* ordered Zr<sub>0.5</sub>Ti<sub>0.5</sub>O<sub>2</sub> (space group I-4m2, No. 119), (100) face, 7.7 Å film: LDA ⟨d<sub>NN</sub>⟩ 1.897 Å, slab thickness between the outermost nuclei 6.607 Å, smallest interatomic separation 1.758 Å
* BiTaS<sub>2</sub>Se<sub>2</sub> (space group Cm, No. 8), 2D sheet, 1 layer: PBE+D3(BJ) ⟨d<sub>NN</sub>⟩ 2.552 Å, thickness between the outermost atoms 3.578 Å, unit-cell edge length a 3.529 Å, b 6.670 Å
* rock-salt NaI, (110) face, 6.8 Å film: PBEsol ⟨d<sub>NN</sub>⟩ 3.143 Å, slab thickness between the outermost nuclei 4.572 Å, smallest interatomic separation 3.087 Å
* AuGa, thin film exposing the (001) face, about 9 Å thick, with La for the outermost Ga: PBEsol ⟨d<sub>NN</sub>⟩ 2.655 Å, thickness between the outermost atoms 8.790 Å, distance from a substituted site to the nearest host atom in the film 3.056 Å
* MoO2-type TcO<sub>2</sub>, (010) face, 7.1 Å film: PBEsol ⟨d<sub>NN</sub>⟩ 1.905 Å, slab thickness between the outermost nuclei 6.913 Å, smallest interatomic separation 1.845 Å
* Hf<sub>2</sub>ZrSe<sub>3</sub>S<sub>3</sub>, 2D sheet: PBEsol ⟨d<sub>NN</sub>⟩ 2.570 Å, thickness between the outermost atoms 3.213 Å, unit-cell edge length a 6.341 Å, b 10.99 Å, average distance between Se and its 3 nearest neighbours 2.667 Å, average distance between S and its 3 nearest neighbours 2.532 Å
* Os (space group P6<sub>3</sub>/mmc, No. 194), (10-10) face, 14.2 Å film: PBEsol ⟨d<sub>NN</sub>⟩ 2.646 Å, slab thickness between the outermost nuclei 12.37 Å, smallest interatomic separation 2.618 Å
* CaFI (space group P6<sub>3</sub>/mmc, No. 194), (11-20) face, 11.0 Å film: PBE ⟨d<sub>NN</sub>⟩ 2.474 Å, slab thickness between the outermost nuclei 8.998 Å, smallest interatomic separation 2.150 Å
* GaAl2 (space group C2/c), (001) surface, 9.2 Å film: PBEsol ⟨d<sub>NN</sub>⟩ 2.837 Å, slab thickness between the outermost nuclei 7.188 Å, smallest interatomic separation 2.824 Å
* Al6TeS2Se3, sheet: PBEsol ⟨d<sub>NN</sub>⟩ 2.412 Å, thickness between the outermost atoms 5.138 Å, unit-cell edge length a 6.427 Å, average distance between Te and its 3 nearest neighbours 2.658 Å, average distance between S and its 3 nearest neighbours 2.322 Å
* YSc2InN4 (space group I-4m2), (100) surface, 11.6 Å film: PBEsol ⟨d<sub>NN</sub>⟩ 2.220 Å, slab thickness between the outermost nuclei 9.399 Å, smallest interatomic separation 2.163 Å
* AlSb (space group F-43m), (110) surface, 10.9 Å film: PBEsol ⟨d<sub>NN</sub>⟩ 2.652 Å, slab thickness between the outermost nuclei 9.211 Å, smallest interatomic separation 2.631 Å